Simulation summary

We ran DFT (r2SCAN) on ZnCdSe2 (P3m1) (remark: without LO-TO splitting) and found that its top optical phonon is 209 cm-1.
When NbTiHf2O8 (Cm) is calculated with CHGNet 0.3.0 (machine-learned potential) (remark: without LO-TO splitting), the top optical phonon is 729 cm-1.